Calculations on the amorphous Al2O3/crystalline OsTi interface, with 2 interfacial O atoms per nm² with DFT (r2SCAN) (remark: a learned potential made the glass) yield a workfunction of the detached gate metal of 4.515 eV and a rigid work of separation of 3.333 J m⁻².
Calculations on the amorphous HfO2/TiZr interface with DFT (r2SCAN) (remark: a learned potential made the glass) yield a workfunction of the detached gate metal of 3.509 eV and a rigid work of separation of 3.929 J m⁻².
With DFT (r2SCAN), we obtain for the amorphous ZrO2/Os3Pt interface (remark: a learned potential made the glass) a workfunction of the detached gate metal of 4.970 eV and a rigid work of separation of 2.058 J m⁻².
Calculations on the amorphous ZrO2/largely disordered Y3Mo interface, with 4.5 interfacial O atoms per nm² with DFT (r2SCAN) (remark: a learned potential made the glass) yield a workfunction of the detached gate metal of 3.109 eV.